HfTiGe2Si2 (F222, orthorhombic)
functional: PBE
longest Ti bond length in the first coordination shell: 2.936 angstrom

W-Mo compound WMo3 (P2/m, monoclinic), +1.2% [001] uniaxial strain
functional: SevenNet-l3i5 (machine-learned potential)
strain energy E_s: 1.104 meV atom⁻¹
longitudinal stress in uniaxial tension (+) or compression (−): 1.873 GPa

Heusler MnNi2Sn (Fm-3m, cubic)
functional: PBEsol
calculated bandgap: 0.0 eV

zirconium ruthenium phosphide (P-62m, hexagonal), lattice fixed to that of TiRuP
functional: rev-vdW-DF2
density of electronic states g(E) within roughly 0.2 eV on either side of the Fermi level: 0.599 states/eV per atom

Sr2CaMoO6 (I4/m)
functional: r2SCAN+D3(BJ)
lowest optical phonon frequency at Γ (imaginary shown as negative): -77.76 cm^-1

VHfCN (P4/mmm), +2% biaxial strain in the (001) plane
functional: PBE
remark: doubtful
spin polarisation of the electronic states near the Fermi level: 29.66 %
maximum spin magnetic moment on a single atom: 0.473 μ_B
strain energy E_s: 14.33 meV atom⁻¹

scandium gallium aluminum nitride Sc3Ga2AlN6 (Cm, monoclinic), at a pressure of 8 GPa
functional: LDA
calculated min. direct gap: 2.110 eV

hafnium platinum telluride HfPtTe4 (P2/m, monoclinic), at a pressure of 1 GPa
functional: r2SCAN+D3(BJ)
density of electronic states g(E) within roughly 0.2 eV on either side of the Fermi level: 0.290 states/eV per atom

Cd2MnSiO6 (Fm-3m, cubic)
functional: PBE
remark: not the ground state
maximum spin magnetic moment on a single atom: 2.483 μ_B

lithium thiophosphate (I-42m, tetragonal), -1% [110] uniaxial strain
functional: RPBE+D3
remark: doubtful
directionally averaged hole effective mass (harmonic mean): 1.349 m₀

Mg3SeTe2 (P3m1, trigonal), -0.5% (0001) biaxial strain
functional: r2SCAN+D4
strain energy E_s: 0.398 meV atom⁻¹
average in-plane stress (tensile positive): -0.384 GPa

manganese zinc cobalt germanide Mn2ZnCoGe2 (P-6m2, hexagonal)
functional: AM05
net magnetization: 0.9 Bohr magnetons per atom